Computed values

Within PBE0-D3(BJ)//ωB97X-D3(BJ), the gas-phase dissociation AuCl(CNMe) → Au(CNMe) + Cl (CNMe: methyl isocyanide) (remark: not checked against measurements) is found to have a bond dissociation energy at 0 K of 4.80 eV. An O atom (bonded to 3 In and 1 Zn; 2.91 Å from the defect) at interstitial H (charge +1; as a hydroxyl; nearest metals In at 2.6 Å, In at 2.6 Å, Ga at 2.7 Å, In at 3.1 Å and Zn at 3.2 Å) in amorphous 10:1:1 indium-gallium-zinc oxide was studied in r²SCAN (remark: such values missed their lab check; a learned potential made the glass; the sign means little, as η is near 1), where its nuclear quadrupole coupling constant C_Q of ¹⁷O equals 1.58 MHz and its electric-field-gradient (EFG) asymmetry η equals 0.94. Within PBE0-D3(BJ)//ωB97X-D3(BJ), gaseous Hf(NMe2)2(OEt) (name: bis(dimethylamido)(ethoxo)hafnium) (remark: not checked against measurements) is found to have a vertical ionisation energy (VIE) of 5.68 eV, an adiabatic ionization energy (AIE) of 5.42 eV, a VEA of 0.07 eV, an adiabatic electron affinity EA_ad of 0.12 eV and an anion vertical electron detachment energy (VEDE) of 0.29 eV. A C atom (bonded to H, 2 C and Mg; C-C 1.41 to 1.42 Å, C-Mg 2.46 Å; one of 2 alike) of intact adsorbed MgCp2 on clean α-Al2O3(0001) (coverage 0.73 × 10¹⁴ cm⁻²) was studied in PBEsol ΔSCF on r2SCAN+rVV10 geometries (remark: not checked against measurements; partly dissociated, with a bond stretched by over 18%), where its C 1s core-level shift with respect to C bound to H, 2 C and Mg in gas-phase magnesocene equals -0.67 eV.